| compound | case | method | remark | zero-point correction to the activation energy of permeation (from Cl2 gas) [eV] |
|---|---|---|---|---|
| added chlorine atom in amorphous Mo2C | mean across supercells | r2SCAN | not checked against measurements; an unconverged hop may be higher; a learned potential made the glass | 0.03 |